## NiSi2 in Fm-3m, no. 225, Sn impurity, rich limits set by the pure elements or spontaneous vacancies, ignoring other compounds
RPBE on r2SCAN geometries results
remark: the same calculation in r2SCAN missed its lab check; this route is in doubt
activation energy for Si-vacancy-mediated diffusion at equilibrium under Ni-rich conditions, referenced to the most stable site: 0.97 eV
equilibrium Ea for Si-vacancy-assisted diffusion from the ground-state site, Si-rich: 1.44 eV